DFT results

[r²SCAN+rVV10] Si(100)-(2×1), with one H on each dimer atom, reaction Si-H* + Ru(EtCp)(dmpd) → Si-Ru(EtCp)* + Hdmpd (ligand exchange on a hydrogen-ended surface; dmpd = 2,4-dimethylpentadienyl), 1.18 nm² cell: zero-point correction to the activation barrier (from the adsorbed state) = 0.05 eV, zero-point correction to the transition-state energy (relative to the separated reactants) = 0.05 eV, zero-point correction to the adsorption energy before reaction = 0.00 eV, zero-point correction to the reaction energy (from the separated reactants to the separated products) = 0.06 eV
[r²SCAN with spin–orbit coupling + Boltzmann transport with a constant mean free path] Ca6Cu2Sn7 (space group C2/m), r²SCAN geometry, b < c < a setting (remark: the same calculation in r2SCAN missed its lab check; so anisotropic that a polycrystal's value can lie far from the mean): ordinary weak-field Hall coefficient at 295 K (negative if electron-like) (averaged over directions) = 10.9 ×10⁻¹⁰ m³/C
[r²SCAN with half a core hole] InGaZnO4 in the amorphous state, O atom (neighbours Ga at 1.89 Å (which has 4 O), Ga at 2.05 Å (5 O), In at 2.32 Å (5 O), In at 2.35 Å (5 O); 2.8 Å from the defect) at an O vacancy (charge 0; the missing O was bonded to 3 In and 1 Zn; nearest metals Zn at 1.6 Å, In at 1.6 Å, In at 2.3 Å, In at 2.5 Å and Ga at 3.6 Å) (remark: such values missed their lab check; a learned potential made the glass): shift of the onset of the O K-edge absorption (relative to the same atom without the defect) = -0.92 eV, shift of the centroid of the O K-edge absorption (relative to the same atom without the defect) = -0.21 eV
[DD-PBE0 on r²SCAN geometries] an extra Co atom in amorphous HfO2, charge +1, Fermi level at mid-gap, mean over cells' lowest sites (remark: not checked against measurements; a learned potential made the glass): solution energy (against a free Co atom) = -2.97 eV
[RPBE//r²SCAN+rVV10] β-Si3N4(0001) with respective NH2 and NH surface densities of 6.0 and 6.0 nm⁻², reaction N-H* + SiH3(NiPr2) → N-SiH2(NiPr2)* + H2 (first ligand exchange), in-plane supercell area of 1.50 nm² (remark: r2SCAN+rVV10 missed its lab check on barriers; a higher saddle may lie on the way): activation barrier (from the adsorbed state) = 1.65 eV, transition-state energy (relative to the separated reactants) = 2.03 eV, reverse barrier (from the adsorbed products) = 2.08 eV, overall barrier (largest rise from any state to a later one, desorption included) = 2.03 eV
[rev-vdW-DF2//r²SCAN+rVV10] clean (100) surface of TiN, reaction hexyne → C6H9* + H* (by C-H scission, with the H going to the surface's N; hexyne = 3-hexyne), A = 1.16 nm² per cell (remark: not checked against measurements): reaction energy (from the separated reactants to the adsorbed products) = -0.13 eV
[r²SCAN with HSE06 band edges] ferroelectric LiNbO3 (space group R3c), Sb_Li (remark: such peaks were too low in GaN): emission peak if radiative (hole capture at charge +2) = 1.85 eV
[r²SCAN + Boltzmann transport with a constant relaxation time] LaRu3B2 (space group P6/mmm), r2SCAN-relaxed structure (remark: this method missed its lab check on Hall coefficients for a constant mean free path): ordinary weak-field Hall coefficient at 295 K (negative if electron-like) (field along a) = 1.34 ×10⁻¹⁰ m³/C, ordinary weak-field Hall coefficient at 295 K (negative if electron-like) (field along c) = 0.309 ×10⁻¹⁰ m³/C, ordinary weak-field Hall coefficient at 295 K (negative if electron-like) (averaged over directions) = 0.997 ×10⁻¹⁰ m³/C
[PBEsol ΔSCF on r²SCAN+rVV10 geometries] clean Mo(110), surface Mo atom (bonded to 10 Mo, and to 2 C and Ru of the adsorbate; 0.1 Å below the adsorbate-free surface's top heavy atom) beside intact adsorbed tricarbonyl(1,3-cyclohexadiene)ruthenium, adsorption density 0.89 nm⁻² (remark: its lab check passed, but had no case like this): core-level Mo 3d5/2 binding energy (from the Fermi level, calibrated to one measured line) = 227.47 eV, core-level Mo 3d5/2 binding-energy shift (relative to the substrate's own line) = -0.42 eV
[r²SCAN] hexagonal La2O3 (space group P-3m1), Zn_La, spin state with total moment 3 μB for defect charge +2 and 2 μB for defect charge +1 (remark: the same atoms are lower as another defect; the spin is unsure; one charge would lose its carrier to a band; the host also self-traps holes; such energies were too low in their lab check): vertical photoionization energy (hole release from charge +2) = 0.63 eV
[PBEsol on rescaled r²SCAN geometries] TaN (space group P-6m2), F at a vacancy trap on the Ta sublattice, F coordinated by 2 Ta and 4 N (remark: not checked against measurements): binding energy of interstitial F to the vacancy (positive if they attract, without zero-point energy) = 3.53 eV, binding energy of interstitial F to the vacancy (positive if they attract, with zero-point energy from r2SCAN) = 3.56 eV
[ωB97M-V//r²SCAN+rVV10] amorphous SiO2 with 4.1 OH per nm², reaction O-[C4H12NSi]* + Hf(MeCp)2Me(OMe) → O-Hf(MeCp)2(OMe)* + [C4H12NSi]Me (Hf(MeCp)2Me(OMe) = methoxo(methyl)bis(methylcyclopentadienyl)hafnium) at a full inhibitor layer of bis(dimethylamino)dimethylsilane (bound by SiMe2(NMe2)2 + H* → SiC4H12N* + C2H7N; 2.1 per nm²), 1.45 nm² cell (remark: not checked against measurements; one patch of a glass that a learned potential made; the slab has a lower form): reaction energy (from the separated reactants to the adsorbed products) = -0.46 eV, reaction energy (from the separated reactants to the separated products) = -0.40 eV
[r²SCAN] interstitial O2 molecule in amorphous In-Ga-Zn oxide (In:Ga:Zn = 5:1:6), charge 0, as a triplet O2 molecule, with O bonded to In at 2.64 Å, and O bonded to Zn at 2.29 Å, Zn at 2.38 Å (remark: a learned potential made the glass): O-O bond length = 1.221 Å, highest harmonic wavenumber of the defect's atoms, with the host held = 1438 cm-1, mean Bader charge of that O = -0.12 e
[B2GP-PLYP-D3(BJ)//ωB97X-D3(BJ)] gaseous Si2H3, name: disilenyl radical: adiabatic ionization energy = 7.44 eV, adiabatic electron affinity = 2.09 eV
[HISS] N_O in amorphous In-Ga oxide (In:Ga = 1:1), EF = EC, with ½N2 and ½O2 as reference states (remark: a learned potential made the glass; not checked against measurements, and a related check on crystals missed): standard deviation over sites of the formation energy (charge +1) = 0.67 eV, standard deviation over sites of the formation energy (charge -1) = 0.37 eV
[HSE06-D3(BJ)//r²SCAN+rVV10] AlN(10-10) with adsorbed NH2 (one per top Al) and H (one per top N), reaction N-H* + AlBr3 → N-AlBr2* + HBr (first ligand exchange), A = 0.93 nm² per surface cell (remark: r2SCAN+rVV10 missed its lab check on barriers): activation barrier (from the adsorbed state) = 0.53 eV, transition-state energy (relative to the separated reactants) = -2.20 eV, reverse barrier (from the adsorbed products) = 0.61 eV, overall barrier (largest rise from any state to a later one, desorption included) = 1.51 eV
[rev-vdW-DF2] substitutional Cl at the Ru site 1.3 Å below the Al-terminated RuAl(100) surface (remark: this method missed its lab check on pure metals; metastable, as the impurity lies over 1 eV lower away from the site): substitution energy (Cl taken from gaseous HCl minus ½ H2, Ru returned to solid Ru) = 3.61 eV, segregation energy (from the like site 4.3 Å deep, negative if this site is favored) = 0.41 eV
[HSE06] zircon-type HfSiO4, nearest-neighbor H_i–V_O pair, charge 0, spin 1/2, about Cs symmetry, nucleus: Hf with 7 O at 2.12 to 2.25 Å, with the most spin (remark: hardly checked against measurements for such a metal; this charge is never the stable one; the orbital term is left out, and may be large; the isotropic part lacks core polarization): isotropic ¹⁷⁷Hf hyperfine coupling a = 66.0 MHz, axial ¹⁷⁷Hf hyperfine coupling b (A∥ = a + 2b) = 9.85 MHz
[ωB97M-V/SMD//B3LYP-D4] third intermediate in the aqueous cleavage of the Si-O bond of Si(OH)2F-OSiH3 (a cluster model of SiO2) by water (helped by H2SO4), 3 further explicit waters, etchant at 1 mol/L, its parts already together, associative path; at this point: adduct: Si-O Wiberg bond order (bond to the leaving group) = 0.37, intrinsic atomic orbital charge on the central Si = 1.94 e, intrinsic atomic orbital charge on the leaving O = -0.86 e
[a collision-limit estimate on ωB97M(2)//PBE0-D3(BJ) with Lindemann falloff] gas-phase reaction CH3CH(CH3)NH2 → CH3CHCH3 + NH2 (remark: not checked against measurements): log10 of an upper bound on the rate constant in s⁻¹ (300 °C, in 100 Pa of N2) = -13.7
[r²SCAN+rVV10] clean AlN(11-20) slab, neutral Ge atom on Al's site, in-plane supercell area of 1.07 nm² (remark: the reference has a trapped carrier, so it depends on that one's depth): change in the cell's outward dipole (with Ge in the top atomic layer, from the slab with Ge in the fifth atomic layer) = 0.79 e Å, change in the cell's outward dipole (with Ge in the second atomic layer, from the slab with Ge in the fifth atomic layer) = 0.55 e Å, change in the cell's outward dipole (with Ge in the third atomic layer, from the slab with Ge in the fifth atomic layer) = 0.40 e Å, change in the cell's outward dipole (with Ge in the fourth atomic layer, from the slab with Ge in the fifth atomic layer) = 0.19 e Å
[r²SCAN+rVV10] P42/nmc-phase Hf0.5Zr0.5O2 with 3.12% La and 3.12% Sc cation substitution, compensated by vacancies on 1.56% of the O sites, zero stress, one Hf15Zr15LaScO63 special quasirandom structure (SQS) (remark: not checked against measurements; the tetragonal cell is distorted, and is tetragonal only on average): mean optical permittivity = 4.87
[DD-PBE0 on HSE06 geometries] 4H-SiC (space group P6_3mc), Co_Si, 4H polytype, charge -2, spin 3/2, on the hexagonal site of Si, about C3v symmetry, nucleus: Si with 4 C at 1.82 to 1.91 Å, 3.07 Å from the atom with the most spin, mean of 3 alike: net spin on the atom (in its Voronoi cell) = 0.013 electrons
[ωB97X-D3(BJ)] gaseous SbH2(NCO)⁺, doublet, cation of: dihydrido(isocyanato)antimony: Sb-H distance (center to ligand) = 1.685 Å, Sb-N distance = 1.933 Å, H-Sb-H angle = 110 degrees, smallest H-Sb-N angle = 102 degrees, largest H-Sb-N angle = 106 degrees
[r²SCAN] Si3N4/Rh(111) interface with fcc Rh and a thin melt-quenched Si3N4 layer, layer coverage 48 nm⁻², mean over 2 configurations, surface supercell area 100 Å² (remark: not checked against measurements; a learned potential made the layer): fraction of reflected electrons that keep their in-plane wavevector = 0.31, fraction of electrons reflected into another band = 0.50
[transition-state theory on r²SCAN+rVV10] amorphous phosphosilicate with a 1:8 phosphorus-to-silicon atom ratio (represented by Si32P4O74), one Kr atom, bottleneck of one cell, ring = 7 Si + 2 P + 9 O, d(bottleneck center–nearest atom) = 1.93 Å in the unperturbed host, guest–host d_min = 2.66 Å for Kr···O (remark: not checked against measurements; the glass is a bond-switching model; uncertain by an order of magnitude or more; a real film may be far more permeable): log10 of the permeability in mol/(m s Pa) (that cell's, dilute gas, 25 °C) = -46.5, log10 of the permeability in mol/(m s Pa) (that cell's, dilute gas, 200 °C) = -34.7, log10 of the permeability in mol/(m s Pa) (that cell's, dilute gas, 400 °C) = -28.6, log10 of the permeability in mol/(m s Pa) (that cell's, dilute gas, 900 °C) = -22.5
[HSE06 on r²SCAN geometries] Tl dissolved interstitially in amorphous silicon nitride SiN:H with 20% H, in charge state +1, EF = (E_VBM + E_CBM)/2, averaged over the most favourable site per cell (remark: not checked against measurements; the glass is a bond-switching model; the guest binds to a flaw of the glass in some cells): solution energy (against a free Tl atom) = -0.96 eV
[r²SCAN] Ga2O3 in the amorphous state, O atom (bonded to 3 Ga; 3.94 Å from the defect) at interstitial H (charge +1; as a hydroxyl; nearest metals Ga at 2.5 Å, Ga at 2.6 Å, Ga at 2.9 Å, Ga at 3.0 Å and Ga at 3.3 Å) (remark: not checked against measurements; a learned potential made the glass; without the cell's charged background, about 0.2 eV higher per unit of positive charge; with the core hole its sign may differ): initial-state O 1s binding-energy shift (relative to its element's mean in the defect-free film) = -0.12 eV, initial-state O 1s binding-energy shift (relative to the same atom without the defect) = 0.06 eV
[LAK on r²SCAN geometries] amorphous oxide with a metal composition of In:Ga:Zn = 1:1:4, Zn atom (bonded to 5 O; 3.70 Å from the defect) at interstitial H (charge -1; as H on metal; nearest metals Zn at 1.7 Å, In at 1.9 Å, Zn at 2.5 Å, In at 2.9 Å and Zn at 3.2 Å) (remark: such values missed their lab check; a learned potential made the glass; usually not the lowest form at this charge): quadrupole coupling C_Q of ⁶⁷Zn = -23.1 MHz
[detailed balance with unit sticking on rev-vdW-DF2] SiF2I2 adsorbed on Si-terminated t-MoSi2(112) (remark: this method missed its lab check on binding energies): log10 of the desorption rate constant in s⁻¹ (200 °C) = 11.8, log10 of the desorption rate constant in s⁻¹ (300 °C) = 12.6, log10 of the desorption rate constant in s⁻¹ (400 °C) = 13.2
[transition-state theory on optB88-vdW//r²SCAN+rVV10] clean Ru(0001), H2 adsorbed on a full inhibitor layer of ethanethiol (bound by EtSH → C2H5S* + ½ H2; 6.3 per nm²), A = 1.57 nm² per cell (remark: r2SCAN+rVV10 missed its lab check on layers' densities and losses): log10 of the rate constant of molecular desorption in s⁻¹ (150 °C) = 11.6, log10 of the rate constant of molecular desorption in s⁻¹ (250 °C) = 11.5, log10 of the rate constant of molecular desorption in s⁻¹ (350 °C) = 11.5, log10 of the rate constant of molecular desorption in s⁻¹ (450 °C) = 11.4
[r²SCAN on HSE06 geometries] monoclinic HfO2, Zr_Hf, q = -1, S = 1/2, approximately C1 symmetry: net spin on all the Hf atoms = 0.30 electrons, net spin on all the O atoms = 0.32 electrons, net spin on all the Zr atoms = 0.38 electrons